HSE06 run on cubic ordered In0.75Al0.25As [P-43m, No. 215], Au_i center, atomically ordered alloy (remark: a lower state may be missing; this method missed its lab check) finished: maximum stable charge state, q_max = 1 e, q_min (lowest stable charge state) = 0.00 e
r²SCAN run on trigonal Cu2Al3 [P-3m1, No. 164], free-standing (0001) slab, 2.99 nm thick,, 30 atomic planes, both surfaces ending in Al 0.95 Å above the adjacent Cu plane as cut (remark: this method missed its lab check on elements' work functions; magnetic here, unlike the bulk, perhaps spuriously) finished: work function Φ = 4.35 eV
HSE06 run on O_N at an interfacial N dangling bond with Si2Ga back-bonds in Si3N4 on the polar faces of Al0.25Ga0.75N, 1.4 Å deep in a-Si3N4 beyond interface no. 1 (metal-polar Al0.25Ga0.75N(0001)) (remark: one site in one model; this method missed its lab check) finished: isotropic 69Ga hyperfine parameter at the most spin-polarized atom in charge state -1 = 2785.8 MHz
r2SCAN+rVV10 run on initially bare Ge(100), with buckled dimers (p(2×2)), after adsorbing 6.3 S per nm², reaction 1/2 S2(g) → S(surface), 1.28 nm² cell (remark: this method missed its lab check on metals; a rebuilt layer, which a real surface needn't reach) finished: cumulative average reaction energy up to this coverage, starting from zero = -1.85 eV, mean energy change of the reaction on going from 3.1 nm⁻² to this coverage = -1.92 eV